Simulation summary

According to r2SCAN, V11Mn8Al5 [Cmmm] has a compression modulus of 105 GPa. According to r²SCAN+rVV10, Ca8As5S [I-4] has a compression modulus of 50 GPa. According to r2SCAN, ThPt3 [Pm-3m] has a compression modulus of 188 GPa. According to r2SCAN, Cm6NiAs2 [P-62m] has a compression modulus of 65 GPa. At the r²SCAN+U level, PbV4O9 [P4/n] shows a compression modulus of 50 GPa. At the r²SCAN+U level, TiNbF6 [P-1] shows a compression modulus of 8 GPa. According to r²SCAN+rVV10, KMnO4 [Pnma] has a compression modulus of 26 GPa. According to PBEsol, Mn2AlC [P6_3/mmc] has a compression modulus of 178 GPa. At the r2SCAN level, LaYTa2O8 [C2] shows a compression modulus of 150 GPa. At the r2SCAN level, CuAl2PN4 [Pc] shows a compression modulus of 215 GPa. According to r²SCAN+U, CaFeO3 [P6_3/mmc] has a compression modulus of 135 GPa. According to r²SCAN+rVV10, SrSn4 [R-3m] has a compression modulus of 41 GPa.